MACE-MPA-0 (machine-learned potential) predicts that monoclinic Ga$_{3}$AuCa$_{2}$ (space group Cm) has a formation energy from the elements of -0.63 eV atom⁻¹.